We ran PBEsol on Cu<sub>3</sub>Ag<sub>3</sub>Sn<sub>2</sub> in Pm (lattice fixed to that of Au<sub>3</sub>Ag<sub>3</sub>Sn<sub>2</sub>) and found that its average nearest-neighbour interatomic distance is 2.630 Å and its Cu-site bond length averaged over the 12 nearest neighbours is 2.867 Å.

When Mn4SnN4 in P-43m (on the lattice of Cu4SnN4) is calculated with PBEsol (remark: doubtful), the average nearest-neighbour interatomic distance is 1.922 Å and the Mn-site bond length averaged over the 4 nearest neighbours is 1.941 Å.

When Al<sub>2</sub>NP in P3m1 (+2.25% shear, axes [0001] and [1-100]) is calculated with r2SCAN, the average nearest-neighbour interatomic distance is 2.020 Å, the distance from phosphorus to the closest atom in its first coordination shell is 2.239 Å and the distance from P to its farthest first-shell neighbor is 2.356 Å.

When IrCo4Al7 in Pmmm (+1% biaxial strain in the (001) plane, other dimensions held) is calculated with PBE, the average nearest-neighbour interatomic distance is 2.439 Å, the distance from cobalt to the closest atom in its first coordination shell is 2.406 Å and the distance from Co to its farthest first-shell neighbor is 2.767 Å.

When a two-dimensional (2D) nanosheet of BN (uniaxially strained by +2.4% along a shortest lattice vector, transverse dimensions unchanged) is calculated with PBE, the average nearest-neighbour interatomic distance is 1.456 Å, the z<sub>max</sub> − z<sub>min</sub> of the atomic positions is 0.000 Å, the distance from boron to the closest atom in its first coordination shell is 1.456 Å and the distance from B to its farthest first-shell neighbor is 1.473 Å.

When HfZrC2 in R-3m (+2.4% biaxial strain in the (11-20) plane, other dimensions held) is calculated with PBEsol, the average nearest-neighbour interatomic distance is 2.341 Å, the distance from zirconium to the closest atom in its first coordination shell is 2.360 Å and the distance from Zr to its farthest first-shell neighbor is 2.387 Å.

When a sheet of ReSeTe is calculated with PBEsol, the average nearest-neighbour interatomic distance is 2.562 Å, the z<sub>max</sub> − z<sub>min</sub> of the atomic positions is 3.659 Å, the cell length a is 3.230 Å, the unit cell dimension b is 6.102 Å and the Re-site bond length averaged over the 6 nearest neighbours is 2.619 Å.

We ran PBE on Al<sub>3</sub>SbAs<sub>2</sub> in P3m1 (+2.25% shear, axes [11-20] and [1-100]) and found that its average nearest-neighbour interatomic distance is 2.512 Å, its distance from aluminum to the closest atom in its first coordination shell is 2.484 Å and its distance from Al to its farthest first-shell neighbor is 2.684 Å.

We ran PBE+D3(BJ) on BiAsSeTe<sub>2</sub> in R3m (lattice fixed to that of BiSbSeTe<sub>2</sub>) and found that its average nearest-neighbour interatomic distance is 2.960 Å and its As-site bond length averaged over the 6 nearest neighbours is 2.902 Å.

When a sheet of Ga2Sb4Te9 is calculated with PBEsol, the average nearest-neighbour interatomic distance is 2.849 Å, the z<sub>max</sub> − z<sub>min</sub> of the atomic positions is 7.666 Å, the cell length a is 4.112 Å, the unit cell dimension b is 21.48 Å and the Ga-site bond length averaged over the 6 nearest neighbours is 2.952 Å.

We ran PBEsol on AuLi in P6<sub>3</sub>/mmc (lattice fixed to that of AuSn) and found that its average nearest-neighbour interatomic distance is 2.812 Å and its Li-site bond length averaged over the 6 nearest neighbours is 2.859 Å.

We ran PBE on SnPSe<sub>3</sub> in P2<sub>1</sub>/c (ε = -3% along [100], all other strain components zero) and found that its average nearest-neighbour interatomic distance is 2.352 Å, its distance from phosphorus to the closest atom in its first coordination shell is 2.198 Å and its distance from P to its farthest first-shell neighbor is 2.254 Å.

We ran PBE on a sheet of WMoS2Se2 (+1.5% biaxial strain in its plane) and found that its average nearest-neighbour interatomic distance is 2.469 Å, its z<sub>max</sub> − z<sub>min</sub> of the atomic positions is 3.344 Å, its distance from sulfur to the closest atom in its first coordination shell is 2.428 Å and its distance from S to its farthest first-shell neighbor is 2.433 Å.

When Pd3AgAuIn in P3m1 (on the lattice of Pd3AgCuIn) is calculated with PBEsol, the average nearest-neighbour interatomic distance is 2.683 Å and the Au-site bond length averaged over the 14 nearest neighbours is 2.881 Å.

We ran r2SCAN+D3(BJ) on Sn<sub>2</sub>S<sub>3</sub>Se in P-3m1 (lattice fixed to that of Mo<sub>2</sub>S<sub>3</sub>Se) and found that its average nearest-neighbour interatomic distance is 2.526 Å and its Sn-site bond length averaged over the 6 nearest neighbours is 2.548 Å.

We ran PBE+D3(BJ) on NbW2MoS8 in Pmm2 (+2% biaxial strain in the (010) plane, other dimensions held) and found that its average nearest-neighbour interatomic distance is 2.423 Å, its distance from molybdenum to the closest atom in its first coordination shell is 2.426 Å and its distance from Mo to its farthest first-shell neighbor is 2.434 Å.